SrCa3Pu2N6 (C2/m) by r2SCAN meta-GGA -> mean Bader basin volume (Sr) 16.4 Å³, mean Bader basin volume (Ca) 12.8 Å³, mean Bader basin volume (Pu) 16.3 Å³, mean Bader basin volume (N) 16.4 Å³
C5H10N2O2 (P2_1/c) by r2SCAN + SOC -> r2SCAN gap with the coupling 4.60 eV
RhAs2O6 (C2/m) by r2SCAN meta-GGA -> electrons per atom (filled shells, Rh 4d) 7.6, band centre from the valence band top (filled shells, Rh 4d) -1.64 eV, electrons per atom (filled shells, As 4s) 0.7, band centre from the valence band top (filled shells, As 4s) -12.00 eV, electrons per atom (filled shells, As 4p) 1.2, band centre from the valence band top (filled shells, As 4p) -7.90 eV
intermetallic Zr3VZn8 (R3m) by r2SCAN + SOC -> magnetic anisotropy constant -0.0041 MJ/m³, magnetic anisotropy energy -0.0049 meV per magnetic atom, spin magnetisation 0.07 T
NaTiSe2 (sodium titanium selenide) (R-3m) by HSE06 hybrid DFT -> sizes of the largest moments within atomic spheres (Ti) 0.86 μB
Pd4Cu2Ag (R-3m) by r2SCAN meta-GGA -> elastic constant (C11) 239 GPa, elastic constant (C12) 131 GPa, elastic constant (C13) 117 GPa, elastic constant (C33) 263 GPa, elastic constant (C44) 40.3 GPa, elastic constant (C14) 1.5 GPa
Cs3Ac2NpS6 (cesium actinium neptunium sulfide) (C2/m) by r2SCAN+rVV10 shifted to the HSE06 gap -> refractive index at 589 nm (perpendicular to the ab plane) 2.12, refractive index at 589 nm (at 17° from b) 2.36, refractive index at 589 nm (at 17° from a) 2.37
MgCo2V2O8 (magnesium cobalt vanadium oxide) (Pm) by r2SCAN+U -> site moments (Co) 2.59 μB
PTeO5 (Pnma) by r2SCAN meta-GGA -> mean Bader basin volume (P) 2.8 Å³, mean Bader basin volume (Te) 10.8 Å³, mean Bader basin volume (O) 15.5 Å³
intermetallic LaRh2Sn2 (P4/nmm) by r2SCAN meta-GGA -> reflectance (450 nm) 45 %, reflectance (550 nm) 49 %, reflectance (633 nm) 47 %, reflectance (650 nm) 47 %
MgH2Cl2 (C2/m) by r2SCAN+rVV10 -> volume 19 Å³ per atom
Y2MgPtO6 (yttrium magnesium platinum oxide) (R3) by r2SCAN meta-GGA -> mean electron mass 2.70 electron masses